DFT results

MACE-MPA-0 (machine-learned potential) predicts that a neutral P interstitial in NiP3 (Im-3) (32-atom cell, Ni-rich) has a formation energy of 1.96 eV.
WC predicts that an atomically thin sheet of CdCl2-type CoCl₂ (thickness of 3 layers) has a largest spin moment on one atom of 2.445 μB.
PBEsol gives orthorhombic SnSiGe₂ (Pmm2) a lattice constant a of 4.108 Å, a lattice constant b of 4.133 Å, a lattice constant c of 5.859 Å, a density of 4.876 g/cm³, a mean distance to the nearest neighbour of 2.491 Å and a mean distance from Sn to its 4 nearest neighbours of 2.589 Å.
LDA gives an atomically thin sheet of MoWSe₄ an electron affinity of 3.92 eV.
optB88-vdW predicts that an atomically thin sheet of rhombohedral InSbTe₃ (R3m) (1-layer) (remark: doubtful) has an electron affinity of 4.66 eV.
PBE gives hexagonal LaCl3 (P63/m) (remark: doubtful: it includes the strain energy of another functional's geometry) a formation energy of -2.47 eV/atom. When LaCl3 (P63/m) is measured, the formation enthalpy is -1072.2 kJ/mol, or -2.7782 eV/atom (298 K).
PET-OMat-S (machine-learned potential) gives orthorhombic Nb₂CN(100) surface (Imm2) (4.5 Å slab) a surface energy of 2.65 J/m2.
LDA gives orthorhombic FeCoNi₂B₂(110) surface (Fmm2) (3.6 Å slab) a density of states within about 0.2 eV of the Fermi level of 0.888 states/eV per atom, a spin polarisation near the Fermi level of -48.37 % and a largest spin moment on one atom of 2.640 μB.
PBE+D3(BJ) gives hexagonal TaNbSe₂Te₂ (P6̄m2) a shear modulus (Hill average) of 17.69 GPa, a Young's modulus (Hill average) of 46.85 GPa, an elastic constant C11 of 85.45 GPa, an elastic constant C12 of 45.34 GPa, an elastic constant C13 of 16.85 GPa and an elastic constant C33 of 76.59 GPa.
r²SCAN gives neutral Pd on the Hf site (site 2 of 2) in D024 HfPd₃ (P6₃/mmc) (32-atom supercell, Hf-rich conditions) a formation energy of 4.50 eV.
HSE06@PBE gives an atomically thin sheet of monoclinic Ge₂Sb₄SeTe₇ (Cm) (1-layer) (remark: doubtful) an electron affinity of 4.67 eV.
SevenNet-l3i5 (machine-learned potential) gives monoclinic LiSn(110) surface (P2/m) (10.8 Å slab) a surface energy of 0.31 J/m2.
PBEsol predicts that tetragonal Co₂B(101) surface (I4/mcm) (4.8 Å slab) has a surface energy of 3.12 J/m2.
r2SCAN0 gives β-Si₃N₄ a calculated widest gap near the Fermi level of 6.918 eV and a calculated gap between filled and empty levels of 6.918 eV. Measurements on Si3N4 (amorphous) find a band gap of 5.0 eV (stoichiometric).
PBEsol gives CsRb3H4 (Pm-3m) a bulk modulus of 12 GPa.
r2SCAN+rVV10 gives hexagonal TaWSe₄ (P6̄m2) a density of states within about 0.4 eV of the Fermi level of 0.347 states/eV per atom.
r²SCAN gives a (0001)-oriented surface of 4H diamond (C) (12.4 Å film with H-terminated surfaces) an ionization energy of 3.38 eV.
PBE predicts that the (100) surface of SrCdGeTe4 (P-42m) (4.2 Å film) has a mean distance to the nearest neighbour of 2.775 Å, a distance between the film's outermost nuclei of 2.887 Å and a shortest distance between two atoms of 2.632 Å.
r²SCAN predicts that AlB2-type ScB₂(101̄1) surface (10.7 Å slab) has a calculated band gap of 0.00 eV. As measured, bulk ScB2 (P6/mmm) has a band gap of 0 eV (a metal, no gap).
rev-vdW-DF2 predicts that orthorhombic Ge₂SSe (Pmn2₁) has a lattice constant a of 3.792 Å, a lattice constant b of 10.83 Å, a lattice constant c of 4.330 Å, a density of 4.786 g/cm³, a mean distance to the nearest neighbour of 2.512 Å and a mean distance from Se to its 3 nearest neighbours of 2.584 Å.
PBEsol predicts that ScGa3Al4N8 (R-3m) (remark: doubtful: it includes the strain energy of another functional's geometry) has an energy of mixing from ScAlN2 and GaAlN2 in the R-3m structure of 9.134 meV/atom.
PBE+D3(BJ) gives monoclinic MoReS₄ (C2/m) a mean spacing of the layers of 6.024 Å.
RPBE predicts that a neutral missing Ba atom in cubic Ba₂TiPbO₆ (Fm3̄m) (periodic cell with 30 atoms) (remark: doubtful: the moment doesn't fit the electron count, so bands are partly filled on this k-mesh) has a net spin moment of the cell of 1.808 μB and a largest spin moment on one atom of 0.116 μB.
PBE gives monoclinic AlGa₃B₂P₆ (Pm) a lattice constant a of 6.422 Å, a lattice constant b of 3.637 Å and a lattice constant c of 8.997 Å.
PBEsol gives a neutral missing Ga atom (site 6 of 6) in triclinic Ga₆As₅Sb (P1) (24-atom simulation cell, with respect to the elemental phases) (remark: doubtful) a formation energy of 2.43 eV.
r²SCAN gives wolframite InTaO4 (P2/c) a shear modulus (Hill average) of 76.27 GPa, a Young's modulus (Hill average) of 201.8 GPa, a Poisson's ratio (Hill average) of 0.323, a longitudinal speed of sound in a polycrystal of 5.956 km/s, a transverse speed of sound in a polycrystal of 3.043 km/s and an elastic Debye temperature of 442.3 K.
PBE+D3(BJ) gives orthorhombic AuHg₃O₂ (Pmma) a calculated band gap of 0.00 eV.
PBEsol predicts that hexagonal Co₂Pd (P6̄m2) has a lattice constant a of 2.595 Å and a lattice constant c of 12.33 Å.
PBEsol predicts that the (100) surface of GeSiO4 (Cmmm) (6.1 Å film) (remark: doubtful: it includes the strain energy of another functional's geometry) has a surface energy of 1.01 J/m2.
LDA gives monoclinic WMoS₄ (Cm) (remark: doubtful: it includes the strain energy of another functional's geometry) a formation energy of -1.06 eV/atom.
SevenNet-l3i5 (machine-learned potential) gives B2 CoAl(110) surface (Pm3̄m) (10.0 Å slab) a surface energy of 1.83 J/m2.
PBEsol predicts that the (10-10) surface of Mn3Pt (P63/mmc) (8.9 Å film) (remark: doubtful) has a surface energy of 2.92 J/m2.